Simulation summary

Compound, Space group, Case, Method, Result
Sc₃Cu₂Zn, "P4/mmm, #123", +1% strain applied along the [110] axis, DFT-PBEsol, lowest zone-center optical phonon frequency (negative if imaginary) 101.3 cm⁻¹
SrMg₂Pb₂, "I4/mmm, #139", -, PET-MAD-S 1.6 (machine-learned potential), lowest zone-center optical phonon frequency (negative if imaginary) 30.62 cm⁻¹
ordered MoS₀.₅SeTe₀.₅, "P3m1, #156", at the lattice parameters of Hf₂SSe₂Te, rVV10, lowest zone-center optical phonon frequency (negative if imaginary) 11.79 cm⁻¹
Ta₃Mo₃Pt₂, "R32, #155", -, DFT-HSE06, lowest zone-center optical phonon frequency (negative if imaginary) 79.82 cm⁻¹
Yb₆NbO₁₂, "R-3, #148", -, DFT-r2SCAN, lowest zone-center optical phonon frequency (negative if imaginary) 97.11 cm⁻¹
ordered Hg₀.₆Zn₀.₄Se, "R3m, #160", -, PET-MAD-S 1.6 (machine-learned potential), lowest zone-center optical phonon frequency (negative if imaginary) 18.73 cm⁻¹; directionally averaged lattice thermal conductivity κL at 300 K 0.671 W/m·K; lattice contribution to the thermal conductivity normal to the c axis at 300 K 0.827 W/m·K; lattice thermal conductivity parallel to c (300 K) 0.360 W/m·K; directionally averaged lattice thermal conductivity at 300 K without isotope scattering 0.679 W/m·K
NiPdIn₄, "P4/mmm, #123", -, DFT-HSE06, lowest zone-center optical phonon frequency (negative if imaginary) 79.80 cm⁻¹
InGaPBi, "P3m1, #156", -, WC, lowest zone-center optical phonon frequency (negative if imaginary) 33.31 cm⁻¹
HfTi₂N, "Cmmm, #65", -, PET-OMat-S (machine-learned potential), lowest zone-center optical phonon frequency (negative if imaginary) 146.5 cm⁻¹
Heusler ZrPd2Al, Fm-3m, "+3% biaxial strain in the (001) plane, other dimensions held", MACE-MPA-0 (machine-learned potential), lowest zone-center optical phonon frequency (negative if imaginary) 69.76 cm⁻¹
ordered Bi₂Se₀.₅Te₂.₅, "R-3m, #166", +1.6% axial strain along [1-100] at fixed cross-section, rVV10, lowest zone-center optical phonon frequency (negative if imaginary) 15.55 cm⁻¹
CuIn, P63/mmc, -3% uniaxial strain along [1-100], MACE-MPA-0 (machine-learned potential), lowest zone-center optical phonon frequency (negative if imaginary) 94.42 cm⁻¹